The nearest metal to an H on metal at an O vacancy holding one H (charge -1; with two electrons trapped on metals) in InGaZnO4 in the amorphous state was studied in LAK ΔSCF on r²SCAN geometries (remark: not checked against measurements; a learned potential made the glass; without the cell's charged background, about 0.2 eV higher per unit of positive charge; most sites may ionize in a larger cell; some sites include a lasting rearrangement of the glass; most sites are probably less stable than at charge +1), where its In 3d binding energy minus its mean value in the defect-free film (averaged over 16 In sites) equals -0.18 eV, its In 3d BE shift vs. the defect-free film's In mean (lowest of 16 In sites) equals -0.66 eV, its In 3d BE shift vs. the defect-free film's In mean (highest of 16 sites occupied by In) equals 0.34 eV, its mean core-level binding-energy shift ΔE_B of In 3d (7 sites bonded to 4 O and 1 H, zero at the In average of the defect-free film) equals -0.14 eV and its mean core-level binding-energy shift ΔE_B of In 3d (7 sites bonded to 5 O and 1 H, zero at the In average of the defect-free film) equals -0.27 eV.
An In atom (neighbours O at 2.04, 2.08, 2.32, 2.38 and 2.52 Å; H at 1.87 Å; nearest metal In at 3.09 Å; 1.87 Å from the defect) at interstitial H (charge -1; as H on metal; nearest metals In at 1.9 Å, In at 1.9 Å, In at 2.3 Å, In at 3.0 Å and Zn at 3.6 Å) in amorphous In-Zn oxide (In:Zn = 5:1) was studied in HSE06 ΔSCF on r²SCAN geometries (remark: not checked against measurements; a learned potential made the glass; usually not the lowest form at this charge; without the cell's charged background, about 0.2 eV higher per unit of positive charge), where its In 3d XPS binding energy shift vs. the mean over In atoms in the defect-free film equals -0.32 eV.
Within LAK ΔSCF on r²SCAN geometries, an In atom (with a share of the trapped electrons; neighbours O at 2.10, 2.12, 2.15 and 2.16 Å; nearest metal In at 2.80 Å; 2.28 Å from the defect) at an O vacancy (charge 0; the missing O was bonded to 3 In; nearest metals In at 1.7 Å, In at 2.3 Å, In at 2.5 Å, In at 3.0 Å and In at 3.2 Å) in amorphous In-Zn oxide (In:Zn = 2:1) (remark: not checked against measurements; a learned potential made the glass; the structure isn't a minimum in HSE06) is found to have an In 3d XPS binding energy shift vs. the mean over In atoms in the defect-free film of -0.17 eV.
An In atom (bonded to 5 O at 2.09 to 2.36 Å and 1 H at 2.12 Å; bonded to the added H; 0.4 Å into the amorphous InGaZnO4 from the interface) at an O vacancy with added H (charge +1; 1.0 Å into the amorphous InGaZnO4 from the interface) in a stack of a-SiO2/a-InGaZnO4 stack (model 2) was studied in HSE06 ΔSCF (remark: atoms' shifts narrowly missed their lab check; one small model of the interface; includes a wider rearrangement of the stack), where its core-level shift (CLS) of In 3d from its mean binding energy inside the pristine (defect-free) amorphous InGaZnO4 equals 1.02 eV.
Within LAK ΔSCF on r²SCAN geometries, an In atom (neighbours O at 2.09, 2.11, 2.16 and 2.25 Å; H at 1.77 Å; nearest metal In at 3.21 Å; 1.77 Å from the defect) at interstitial H (charge -1; as H on metal; nearest metals In at 1.8 Å, Zn at 2.0 Å, In at 2.6 Å, Ga at 3.0 Å and Ga at 3.2 Å) in amorphous In-Ga-Zn oxide (In:Ga:Zn = 4:1:1) (remark: not checked against measurements; a learned potential made the glass; usually not the lowest form at this charge; without the cell's charged background, about 0.2 eV higher per unit of positive charge) is found to have an In 3d XPS binding energy shift vs. the mean over In atoms in the defect-free film of 0.18 eV.